Al/Ru-terminated RuAl(110): Al(Me-amd)(CH$_{3}$)* -> Al(CH$_{3}$)* + Me-amd*, Me-amd: N,N'-dimethylacetamidinate by r2SCAN+rVV10//rev-vdW-DF2 (remark: this method puts whole depositions too far uphill; the slab's lower magnetic state isn't used) => ΔE$_{r}$ (each adsorbed species calculated separately) -0.08 eV
CH$_{3}$CHCH$_{2}$N(CH$_{3}$)CH$_{3}$* → CH$_{3}$N(CH$_{3}$)CH$_{2}$CHCH$_{2}$* + H* on the Al-terminated Ni$_{2}$Al$_{3}$(10$\bar{1}$1) surface by optB88-vdW//rev-vdW-DF2 (remark: not checked against measurements) => ΔE$_{r}$ (each adsorbed species calculated separately) -0.22 eV
(0001) face of beta-Si$_{3}$N$_{4}$ carrying 6.0 NH$_{2}$ and 6.0 NH groups per square nanometer, etch step (*N)2TiF2 + HCl(g) → (*N)TiClF2 + *NH (HCl breaking the Ti-N back bond; once the site has reacted with 1 HF; Ti in place of the reacting Si atom; the site also has a dative bond to *NH2), supercell cross-section 1.50 nm² by RPBE//r2SCAN+rVV10 (remark: not checked against measurements) => ΔE (separated reactants → product) -0.98 eV
reaction SiH2Cl2* → SiH2Cl* + Cl* on Si-terminated MnP-type RhSi(011) (axes b < a < c) precovered with 4.4 PF3 per nm², cell cross-section 1.58 nm^2 by RPBE//rev-vdW-DF2 (remark: not checked against measurements) => ΔE$_{r}$ (each adsorbed species calculated separately) 0.91 eV
Si0.5Ge0.5(100)-(2×1), with one Cl on each dimer atom, etch step (*Ge)2(*SiCl)GeCl + Cl(g) → Ge-Cl-Si, with the radical bridging the two atoms whose bond has parted (Cl• breaking the Ge-Si dimer bond, from the Ge side), at a site where one Ge atom starts bonded to Cl at 2.16, Ge at 2.44, Ge at 2.45, Si at 2.47 Å, 1.22 nm² cell by RPBE//r2SCAN+rVV10 (remark: not checked against measurements; its electronic state is in doubt; one random arrangement of the alloy; other bonds change too; without the halogen atom's spin-orbit coupling) => ΔE$_{rxn}$ (separated reactants → product) -0.69 eV
(110) surface of silicon with every outermost atom terminated by a single hydrogen atom, etch step (*Si)SiF3 → *SiF + SiF2(g) (SiF2 leaving; once the site has reacted with 2 HF), supercell cross-section 1.25 nm² by HSE06-D3(BJ)//r2SCAN+rVV10 with a CCSD(T) cluster correction (remark: r2SCAN+rVV10 missed its lab check on desorption; may include the relief of strain in an etched pit) => reaction energy ΔE with the products at infinite separation 0.95 eV, energy required to desorb the volatile reaction product 0.33 eV
reaction Ru(hfac)2(CO)2* + O* → Ru(hfac)2(CO)* + CO2* on Ru(0001), hfac: hexafluoroacetylacetonate by optB88-vdW//rev-vdW-DF2 (remark: this method puts whole depositions too far uphill) => ΔE$_{r}$ (each adsorbed species calculated separately) 0.00 eV
the reaction CH3CH* → CH3* + CH* on Al/Cu-terminated θ-CuAl2(101) by optB88-vdW//rev-vdW-DF2 (remark: not checked against measurements) => ΔE$_{r}$ (each adsorbed species calculated separately) 0.09 eV
reaction Ti(N(CH3)2)2Cl2* + H* → Ti(N(CH3)2)Cl2* + HN(CH3)2* on Si-terminated C49-TiSi2(021) (axes a < c < b) by RPBE//rev-vdW-DF2 (remark: this method puts whole depositions too far uphill) => ΔE$_{r}$ (each adsorbed species calculated separately) -0.42 eV
surface reaction HCOOH_ads → HCOO_ads + H_ads on Ir(111) with 3.9 × 10¹⁴ cm⁻² of preadsorbed CO, cell cross-section 1.03 nm^2 by r2SCAN+rVV10//rev-vdW-DF2 (remark: not checked against measurements) => ΔE$_{r}$ (each adsorbed species calculated separately) -0.59 eV
the reaction Hf(CH3)2(Cp)* → Hf(CH3)2* + (Cp)* on Hf/N-terminated HfN(100) by optB88-vdW//rev-vdW-DF2 (remark: this method puts whole depositions too far uphill) => ΔE$_{r}$ (each adsorbed species calculated separately) 0.48 eV
NH$_{3}$* + O* → NH$_{2}$* + OH* step on the (001) facet of the η2 phase of CuAl with Al/Cu termination, Miller indices referred to axes b < c < a by optB88-vdW//rev-vdW-DF2 (remark: not checked against measurements) => ΔE$_{r}$ (each adsorbed species calculated separately) -0.29 eV